DFT results

According to RPBE ΔSCF on r2SCAN+rVV10 geometries, a surface Ru atom (bonded to 9 Ru, and to O of the adsorbate; level with the adsorbate-free surface's top heavy atom; one of 3 alike) beside the adsorbed product of the step H2O → OH* + H* (H2O dissociates at a bond to H) on adsorbate-free Ru(0001) (coverage 0.99 × 10¹⁴ cm⁻²) (remark: the product may have lower forms) has a Ru 3d5/2 core-level binding energy relative to EF (calibrated against one experimental peak) of 279.79 eV and a ΔEB(Ru 3d5/2) relative to the substrate line of -0.20 eV.